DFT results

ordered Mg$_{0.75}$Cd$_{0.25}$Te (P-43m, cubic) | r2SCAN+rVV10 (remark: no self-trapped carrier was found) | self-trapping energy of the hole polaron: 0.00 eV
Mg4ZnO5 (I4/m) | DFT-r2SCAN | self-trapping energy of the hole polaron: 0.48 eV | self-trapped hole level depth: 1.21 eV
SrAs$_2$O$_6$ (P-31m, trigonal) | DFT-r2SCAN | self-trapping energy of the hole polaron: 0.89 eV | self-trapped hole level depth: 2.20 eV
Au(SO3)Br (P-1) | r2SCAN+rVV10 | self-trapping energy of the hole polaron: 0.05 eV | self-trapped hole level depth: 0.44 eV
Sc$_4$In$_2$O$_9$ (P-3c1, trigonal) | DFT-r2SCAN | self-trapping energy of the hole polaron: 0.425 eV | self-trapped hole level depth: 1.40 eV
dehydrated natrolite (Na$_2$Al$_2$Si$_3$O$_{10}$) (C2, monoclinic) | DFT-r2SCAN | self-trapping energy of the hole polaron: 1.251 eV | self-trapped hole level depth: 3.30 eV
Ba$_3$Ta$_6$Si$_4$O$_{26}$ (P-62m, hexagonal) | DFT-r2SCAN | self-trapping energy of the hole polaron: 1.022 eV | self-trapped hole level depth: 2.49 eV
SeOF$_2$ (Pca2$_1$, orthorhombic) | r2SCAN+rVV10 | self-trapping energy of the hole polaron: 0.61 eV | self-trapped hole level depth: 2.42 eV | hole polaron hopping barrier: 0.309 eV
TlHP$_2$O$_7$ (P2$_1$/c, monoclinic) | r2SCAN+rVV10 | self-trapping energy of the hole polaron: 1.075 eV | self-trapped hole level depth: 2.91 eV
TiO(SO$_4$) (Pnma, orthorhombic) | DFT-r2SCAN | self-trapping energy of the hole polaron: 0.64 eV | self-trapped hole level depth: 1.64 eV
SrNdCuS3 (Pnma) | DFT-r2SCAN (remark: no self-trapped carrier was found) | self-trapping energy of the hole polaron: 0.00 eV
MgTeO$_4$ (P2$_1$/c, monoclinic) | DFT-r2SCAN | self-trapping energy of the hole polaron: 0.51 eV | self-trapped hole level depth: 1.65 eV
ordered Mg$_{0.5}$Zn$_{0.5}$Se$_{0.5}$S$_{0.5}$ (P3m1, trigonal) | DFT-r2SCAN (remark: no self-trapped carrier was found) | self-trapping energy of the hole polaron: 0.00 eV
Al2SiO4(OH)2 (Pna21) | DFT-r2SCAN | self-trapping energy of the hole polaron: 1.052 eV | self-trapped hole level depth: 2.55 eV
AgPS (Pnma, orthorhombic) | r2SCAN+rVV10 (remark: no self-trapped carrier was found) | self-trapping energy of the hole polaron: 0.00 eV
BeCdGe$_2$P$_4$ (I-4, tetragonal) | DFT-r2SCAN (remark: no self-trapped carrier was found) | self-trapping energy of the hole polaron: 0.00 eV